DFT results

Calculations on the recoil ejection of GeH from the surface of H-terminated Si0.5Ge0.5(100)-(2×1) (one H per dimer atom) (kick 25° from the outward normal at a random open azimuth to the group GeH as a whole, which has 2 Ge-Ge and 1 Ge-Si bonds to the surface and whose Ge lies 1.45 Å below the highest atom, 1.22 nm² cell at 0 K) with r2SCAN molecular dynamics (remark: not checked against measurements) yield an outward translational energy of desorbed GeH (estimated, 8.49 eV recoil) of 0.45 eV and an outward translational energy of desorbed GeH (estimated, 9.638 eV recoil) of 1.52 eV.